First-principles data

[ωB97M-V//ωB97X-D3(BJ)] gaseous Ge(dmamp), name: (1-dimethylamino-2-methyl-2-propoxo)germanium: Ge 4p character of the orbital vacated on vertical ionization = 88 %, O 2p character of the orbital vacated on vertical ionization = 7 %, RMS radius of the orbital vacated by vertical ionization = 1.8 angstrom
[ωB97M-V//ωB97X-D3(BJ)] gaseous Ge(SiH3)2, name: bis(silyl)germanium: Ge 4p character of the orbital vacated on vertical ionization = 53 %, Si 3p character of the orbital vacated on vertical ionization = 16 %, Ge 4s character of the orbital vacated on vertical ionization = 14 %, H 1s character of the orbital vacated on vertical ionization = 12 %, contribution from outside the free atoms' occupied shells to the orbital emptied by vertical ionisation = 4 %, RMS radius of the orbital vacated by vertical ionization = 2.0 angstrom
[ωB97M-V//ωB97X-D3(BJ)] gaseous GeH(OMe)2, name: hydridodimethoxogermanium: Ge 4p character of the orbital vacated on vertical ionization = 38 %, O 2p character of the orbital vacated on vertical ionization = 27 %, Ge 4s character of the orbital vacated on vertical ionization = 18 %, H 1s character of the orbital vacated on vertical ionization = 12 %, contribution from outside the free atoms' occupied shells to the orbital emptied by vertical ionisation = 4 %, RMS radius of the orbital vacated by vertical ionization = 1.8 angstrom
[ωB97M-V//ωB97X-D3(BJ)] gaseous GeH3(SiH3), name: (silyl)germane: Ge 4p character of the orbital vacated on vertical ionization = 36 %, Si 3p character of the orbital vacated on vertical ionization = 34 %, H 1s character of the orbital vacated on vertical ionization = 24 %, contribution from outside the free atoms' occupied shells to the orbital emptied by vertical ionisation = 5 %, RMS radius of the orbital vacated by vertical ionization = 1.8 angstrom